Calculated properties

Calculations on a Zn atom (neighbours O at 1.81, 1.83 and 2.15 Å; nearest metal Ga at 3.22 Å; 4.5 Å from the defect) at an O vacancy (charge +1; the missing O was bonded to 3 In and 1 Ga; nearest metals In at 2.3 Å, Ga at 2.3 Å, In at 2.4 Å, In at 2.5 Å and In at 3.6 Å) in low-density amorphous InGaZnO₄ (4.75 g/cm³) with LAK on r2SCAN geometries (remark: not checked against measurements; a learned potential made the glass; the isotropic part lacks core polarization; this form is never the stable one in HSE06) yield a ⁶⁷Zn isotropic hyperfine parameter A_iso of -8.2 MHz, a smallest-magnitude ⁶⁷Zn A-tensor principal component of -7.6 MHz, a ⁶⁷Zn hyperfine principal value (intermediate in magnitude) of -8.3 MHz and a ⁶⁷Zn hyperfine tensor eigenvalue of greatest magnitude of -8.9 MHz.